Computed values

DFT (r2SCAN) run on hexagonal BiTeZr2 [P-6m2, #187] finished: magnetic moment = 0.2 μB/atom